First-principles data

GGA-PBEsol gives Li at the Au position in intermetallic LaAuSn [P6$_{3}$mc, no. 186] (25% Li doping, +1.2% biaxial strain in the (0001) plane) a density of states within about 0.4 eV of the Fermi level of 0.231 states/eV per atom. GGA-PBEsol gives a (11$\bar{2}$0)-oriented surface of CuPt-ordered In$_{2}$AsSb (4.5 Å thick film) an ionization potential of 5.0 eV. PBE+D4 predicts that a (11$\bar{2}$0)-oriented surface of InAlN$_{2}$ (indium aluminum nitride) [P3m1, no. 156] (9.9 Å thick film) (remark: doubtful: it includes the strain energy of another functional's geometry) has a surface energy of 1.6 J/m². GGA-PBE predicts that the (11-20) surface of Cd3SSeTe [P3m1, no. 156] (film 6.5 angstroms in thickness) (remark: doubtful: it includes the strain energy of another functional's geometry) has a surface energy of 0.2 J/m². GGA-PBEsol gives C substituting for N (next to 3 Al) in Al3V3N8 [R3] (6.25% C) (remark: doubtful: the moment doesn't fit the electron count, so bands are partly filled on this k-mesh) a net spin moment of the cell of 0.852 μB and a largest spin moment on one atom of 0.181 μB. TPSS predicts that a (010)-oriented surface of LaYSc$_{2}$O$_{6}$ (lanthanum yttrium scandium oxide) [Cm, no. 8] (3.5 Å thick film) has an electron affinity of 2.1 eV. RPBE predicts that Ga$_{3}$AsSb$_{2}$ [I$\bar{4}$m2, no. 119] has a calculated band gap of 0.2 eV. When VO2 (P21/c) is measured, the work function is 4.81 eV. GGA-PBE gives the (001) surface of rutile VO2 [P42/mnm] (4.3 Å film) a work function of 4.9 eV. optB88-vdW predicts that a neutral C vacancy in Si$_{3}$CGe$_{2}$ [P3m1, no. 156] (24-atom simulation cell) has a density of states within about 0.4 eV of the Fermi level of 0.189 states/eV per atom. PET-OMat-S (machine-learned potential) gives Sc4GaN5 [C2/m] a volume of 11 Å³ per atom. PET-OMat-S (machine-learned potential) predicts that GdYSb$_{2}$ (gadolinium yttrium antimonide) [R$\bar{3}$m, no. 166] has an elastic constant C44 of 44.45 GPa, a Poisson's ratio (Hill average) of 0.269, a longitudinal speed of sound in a polycrystal of 3.778 km/s, a transverse speed of sound in a polycrystal of 2.124 km/s and an elastic Debye temperature of 225.4 K. GGA-PBEsol predicts that Cu$_{2}$AlGaS$_{4}$ (copper aluminum gallium sulfide) [I$\bar{4}$, no. 82] has an energy of formation of -0.7 eV per atom. GGA-PBE predicts that a neutral Pt-on-Na antisite (15-fold site) in Na4RuPtSb4 [P-1] (30-atom cell) has a mean outward shift of the defect site's first shell of neighbours of -0.034 Å and a largest shift of a host atom of 0.979 Å. SCAN predicts that Ti$_{4}$CS [F222, no. 22] has a density of states within about 0.4 eV of the Fermi level of 0.634 states/eV per atom. Experiment gives bulk ZrO2 (tetragonal, P42/nmc) a band gap of 5.8 eV. HSEsol predicts that a (100)-oriented surface of ZrO$_{2}$ (zirconium oxide) [P4$_{2}$/nmc, no. 137] (7.2 Å thick film) has a calculated band gap of 5.0 eV. MACE-MPA-0 (machine-learned potential) gives a (001)-oriented surface of intermetallic PtGa [P2$_{1}$3, no. 198] (7.5 Å thick film) a surface energy of 0.9 J/m². GGA-PBE gives a (100)-oriented surface of SnPtTe$_{4}$ (tin platinum telluride) [C2/m, no. 12] (21.9 Å thick film) a work function of 4.4 eV. PBE0@PBE predicts that a (110)-oriented surface of β-Y$_{2}$Si$_{2}$O$_{7}$ [C2/m, no. 12] (5.4 Å thick film) has an ionization potential of 7.9 eV. GGA-PBE gives Li$_{4}$Cd$_{2}$SiGeO$_{8}$ [C2, no. 5] an energy of formation of -2.0 eV per atom. PET-OMat-S (machine-learned potential) gives a (110)-oriented surface of L10 CuNi (8.7 Å thick film) a surface energy of 2.0 J/m². r2SCAN+D3(BJ) predicts that Bi substituting for Se (site 3 of 4) in Hf2ZrTiSe8 [P-3m1] (3.12% Bi) has a density of states within about 0.4 eV of the Fermi level of 0.201 states/eV per atom. WC gives a (100)-oriented surface of Pt$_{2}$GeSi [Pmma, no. 51] (5.0 Å thick film) (remark: doubtful: it includes the strain energy of another functional's geometry) a surface energy of 0.9 J/m². GGA-PBEsol predicts that MnCr$_{2}$O$_{4}$ (manganese chromium oxide) [I4$_{1}$md, no. 109] has a largest spin moment on one atom of 4.199 μB. SCAN gives an atomically thin sheet of Mo$_{3}$SeS$_{5}$ [Cm, no. 8] (layer count 2) (remark: doubtful) an electron affinity of 4.1 eV. rev-vdW-DF2 predicts that Si at the As position (next to 4 Nb and 2 Ta) in TaNb$_{5}$As$_{3}$P$_{3}$ [Cm, no. 8] (dopant: Si, 16.7%) has a density of states within about 0.4 eV of the Fermi level of 0.312 states/eV per atom. GGA-PBE gives PtPdS$_{4}$ (platinum palladium sulfide) [P2/m, no. 10] a density of states within about 0.2 eV of the Fermi level of 0.221 states/eV per atom. GGA-PBEsol predicts that a neutral Ge vacancy (next to 4 Ge) in Ge$_{7}$C [P$\bar{4}$3m, no. 215] (supercell of 32 atoms, under carbon-rich conditions) has a defect formation energy of 1.5 eV. In experiments on GaN (P63mc), the ionisation energy is 7.5 eV (p-type; sum of electron affinity and band gap). HSE06@PBE predicts that the (10-10) surface of wurtzite GaN [P63mc] (5.5 Å film) has an ionization potential of 6.6 eV. GGA-PBEsol gives a (0001)-oriented surface of CrSi2-type TaGe$_{2}$ (9.0 Å thick film) a surface energy of 2.0 J/m². GGA-PBE predicts that Sn$_{4}$SeS$_{3}$ [Pm$\bar{3}$m, no. 221] has a density of 5.281 g/cm³, a mean distance to the nearest neighbour of 2.945 Å, a lattice constant a of 5.891 Å and a mean distance from Sn to its 6 nearest neighbours of 2.945 Å. GGA-PBE predicts that monoclinic CoGe [C2/m, no. 12] has a volume of 13 Å³ per atom. GGA-PBEsol gives neutral interstitial F in rock-salt NaI (32-atom simulation cell) a largest shift of a host atom of 0.528 Å.